First-principles data

When ScTl2SbTe4 (space group P2/m) is calculated with r²SCAN+rVV10, the shear modulus μ is 22.1 GPa, the tensile modulus is 55.5 GPa, the ν is 0.26, the calculated density is 6.96 g/cm^3, the K is 37.9 GPa and the universal anisotropy index (5G_V/GR + KV/KR − 6) is 1.9.

When Heusler Pd2MnAl (space group Fm-3m) is calculated with r²SCAN, the bulk modulus K is 155 GPa.

When Cr4AlCoS8 (space group F-43m) is calculated with r²SCAN, the volume is 18 A^3/atom.

When La3Ge3Cl2 (space group C2/m) is calculated with r²SCAN+rVV10, the bulk modulus K is 63 GPa.